We ran r²SCAN+D3(BJ) on rhombohedral HgCsAs3O6 [R3] and found that its me* is 1.00 m_0.
When trigonal BiSbCl3I3 [P3] is calculated with MACE-MPA-0+D3(BJ) (machine-learned potential), the isotropic shear modulus μ (Hill approximation) is 3.88 GPa, the E_Hill is 9.89 GPa, the elastic stiffness constant C11 is 19.82 GPa, the elastic stiffness constant C12 is 4.89 GPa, the elastic stiffness constant C13 is 5.36 GPa and the elastic stiffness constant C33 is 6.25 GPa.
When cubic perovskite CsCaCl3 [Pm-3m] (+3% biaxial strain in the (110) plane, other dimensions held) is calculated with GW (G0W0@PBE), the calculated band gap is 7.6 eV.
We ran DFT-LDA on tetragonal CoPtRuMn [P4mm] (remark: not the ground state; doubtful: it includes the strain energy of another functional's geometry) and found that its formation enthalpy is 0.2 eV/atom.